DFT results

compound, symmetry, case, functional, formation enthalpy [eV per atom]
Al24MnTi7, "P4mm, #99", -, r²SCAN, -0.4
SnGa4Sb2Se, "I-42m, #121", -, r²SCAN+rVV10, -0.2
PtPdMg2, "P21, #4", -, r²SCAN, -0.7
Cu3Ti3Sb4, "R3m, #160", -, r²SCAN+rVV10, -0.3
BiSr3O5, "P1, #1", -, r²SCAN, -2.4
SrZn2MoN4, P213, -, r²SCAN, -0.6
SnSc2Te5, "Cm, #8", spin polarisation off, r²SCAN+rVV10, -1.0
InCu2LaO5, "P-1, #2", -, r²SCAN, -1.8